Calculated properties

Al(N,N'-dimethylacetamidinato)* → Al* + N,N'-dimethylacetamidinate* on the RuAl (110) surface with an Al/Ru termination, Me-amd: N,N'-dimethylacetamidinate by rev-vdW-DF2 (remark: this method missed its lab check; DFT didn't follow the whole path) → activation energy from the adsorbed reactant 0.74 eV
otherwise H-terminated Si₀.₇₅Ge₀.₂₅(001)-(2×1), band of the Si-Si stretch of SiH3 bonded to Si (mixed with the motion of the slab's own bonds; 2 modes per cell) at the reacting site after the step Si2H6(g) → SiH3* + SiH3* (at the two atoms of one dimer (bare Si and bare Si)), A_cell = 2.4 nm² by r2SCAN+rVV10 (remark: the product may have lower forms) → mean internuclear distance r of the bonds taking part in the stretch 2.335 Å, bond-projected interatomic force constant in Cartesian coordinates 9.1 eV/Å², contribution of the assigned motion to the band 74 %
amorphous InGaO_x (In/Ga = 1/5), Ga atom (bonded to 4 O at 1.80 to 1.93 Å), quenched structure 8, no defects by r²SCAN (remark: such values missed their lab check; a learned potential made the glass) → ⁷¹Ga quadrupole coupling C_Q (eQV_zz/h) -26.7 MHz, EFG asymmetry parameter η 0.71
H-terminated Si₀.₅Ge₀.₅(100)-(2×1) with one H per dimer atom, etch step (*Ge)(*Si)(*SiH)GeH + HF(g) → (*Si)(*SiH)GeHF + *GeH (HF breaking the Ge-Ge back bond), initial Ge coordination: H 1.54, Si 2.40, Si 2.46, Ge 2.44 Å, 2.44 Å bond broken, cell area 1.22 nm² by HSE06-D3(BJ)//r2SCAN+rVV10 with a ωB97M-V cluster correction (remark: not checked against measurements; one random arrangement of the alloy) → reactant adsorption energy (negative if bound) -0.18 eV, energy change on forming the product from the separated reactants 0.49 eV
amorphous 1:1:2 indium-gallium-zinc oxide, Zn atom (bonded to 3 O; to 4 O without the defect; 2.51 Å from the defect) at an O vacancy holding one H (charge -1; as H on metal; the missing O was bonded to 1 In and 3 Zn; nearest metals Zn at 1.7 Å, In at 1.8 Å, Zn at 2.2 Å, Zn at 2.5 Å and Zn at 3.5 Å) by r²SCAN (remark: not checked against measurements; a learned potential made the glass; it may ionize in a larger cell; metals trap two of the electrons, and in HSE06 such forms are almost never as stable as charge +1; without the cell's charged background, about 0.2 eV higher per unit of positive charge; with the core hole its sign may differ) → initial-state zinc 1s core-electron binding energy minus its mean value in the film without defects 0.78 eV, initial-state contribution to the Zn 1s binding energy shift, referenced to the same atom with no defect present 0.68 eV
bare (100) face of TiN, C atom (in CO; bonded to O, and to Ti of the surface) of the adsorbed product of the step W(CO)6 → W(CO)5* + CO*, adsorbed at an areal density of 0.86/nm² by r2SCAN+rVV10 (remark: the program warned about the relaxation's electronic state; the product may have lower forms) → bonded C–O distance 1.13 Å, carbon–titanium bond distance to the surface 2.18 Å, perpendicular height above the outermost heavy atom of the adsorbate-free substrate 2.1 Å
Fe_Pd point defect in a free-standing Cairo-pentagonal PdSe₂ monolayer by HSE (remark: such values missed their lab check) → transition level ε(+1/0) measured from the VBM 0.19 eV, transition level ε(+1/0) measured down from the CBM 2.02 eV, ε(+1/0) − E_vac -5.78 eV, transition level ε(0/−1) measured from the VBM 2.28 eV, transition level ε(0/−1) measured down from the CBM -0.07 eV, ε(0/-1) − E_vac -3.70 eV
H_i near the interfaces of HfO₂ with a SiO₂ interlayer on Si(001), 0.5 Å into a-SiO₂ from interface 4, where SiO₂ meets the lower (001) face of Si, +1 charge: 1 O neighbour(s), -1 charge: 1 Si neighbour(s) by TASK (remark: one site in one model; its depth differs with its charge; the same calculation in HSE06 missed its lab check) → E(+1/-1) − E_V, with E_V of Si 0.13 eV
β-Si₃N₄(0001) with 6.0 NH₂/nm² and 6.0 NH/nm², band of the symmetric N-H stretch of hydrogen-bonded NH2 bonded to Si (one mode per cell) at the reacting site after the step N-H* + Ru(EtCp)(dmpd) → N-Ru(EtCp)* + Hdmpd (dmpd = 2,4-dimethylpentadienyl), A_cell = 1.5 nm² by r2SCAN+rVV10 (remark: such values missed their lab check in r2SCAN+rVV10; the product may have lower forms; rough for a hydrogen-bonded group) → 0→1 transition wavenumber (Morse oscillator estimate) 3248 cm⁻¹
theta-Al₂O₃, Si substitutional on Al paired with a Si substitutional on Al, spin-1/2 complex with charge +1 and roughly Cs symmetry, on one Al site with 4 bonds to O averaging 1.77 Å and another with 4 averaging 1.77 Å by DD-PBE0 on HSE06 geometries (remark: this charge is never the stable one) → N↑ − N↓ summed over all Al atoms 0.04 electrons, N↑ − N↓ summed over all O atoms 0.41 electrons, N↑ − N↓ summed over all Si atoms 0.54 electrons
amorphous 1:2:1 indium-gallium-zinc oxide, In atom (bonded to 5 O; 3.28 Å from the defect) at an O vacancy (charge 0; the missing O was bonded to 1 In and 2 Ga; nearest metals Ga at 1.4 Å, Ga at 1.5 Å, In at 3.3 Å, In at 3.4 Å and Ga at 3.5 Å) by HSE06 on r2SCAN geometries (remark: such values missed their lab check, which had only other elements; a learned potential made the glass; includes a lasting rearrangement of the glass) → ¹¹⁵In quadrupolar coupling constant C_Q 251 MHz
amorphous GaZnO_x (Ga/Zn = 2/1), Zn atom (bonded to 4 O; 2.52 Å from the defect) at interstitial H (charge -1; as a hydroxyl; nearest metals Ga at 2.5 Å, Zn at 2.5 Å, Ga at 2.5 Å, Ga at 2.7 Å and Ga at 2.8 Å) by r²SCAN (remark: not checked against measurements; a learned potential made the glass; metals trap two of the electrons; without the cell's charged background, about 0.2 eV higher per unit of positive charge; with the core hole its sign may differ) → initial-state zinc 1s core-electron binding energy minus its mean value in the film without defects 0.45 eV, initial-state contribution to the Zn 1s binding energy shift, referenced to the same atom with no defect present 0.00 eV
(Zn, Zr)-codoped w-AlN with Zn on 8.33% and Zr on 8.33% of cation sites, (0001) film, +1% biaxial strain, one Al₄₀Zn₄Zr₄N₄₈ SQS, lowest-barrier unconstrained switching path found, 48 f.u. by GGA-PBEsol (remark: not checked against measurements) → barrier height for polarization switching 77.3 meV per formula unit
single Cr adatom on the Cu(100) surface by r2SCAN+rVV10 (remark: this method missed its lab check on barriers) → lowest hopping diffusion barrier 0.370 eV
one Ne atom on free-standing monolayer 1H-MoS2 with a hole of one ring (three Mo and three S columns) by r2SCAN+rVV10 (remark: r2SCAN+rVV10 missed its lab check on the few such cases measured; the empty sheet may be in a higher spin state) → physisorption energy (negative if bound) -0.124 eV
amorphous HfO2 with 6.7 OH per nm², then modified (added HCl: 6.7 per nm²), recoil ejection of H3O from the surface, kick along the outward normal to the group H3O as a whole, which has no covalent bonds to the surface and whose O lies 0.41 Å below the highest atom, 1.19 nm² cell at 0 K by HSE06 on r2SCAN geometries (remark: not checked against measurements; it's an ion on the surface but leaves neutral, so this includes moving an electron; a learned potential made the glass) → energy cost of removing a neutral H₃O group with both fragment and surface held rigid 7.11 eV